DFT results

We ran RPBE at r2SCAN's lattice on a pair made of oxygen-site fluorine and oxygen-site nitrogen in anatase (TiO2) (charge state 0, Cs symmetry) and found that its ⟨d(N–Ti)⟩ over 3 Ti neighbors of the defect N is 1.902 Å and its ⟨d(F–Ti)⟩ over 2 Ti neighbors of the defect F is 2.055 Å.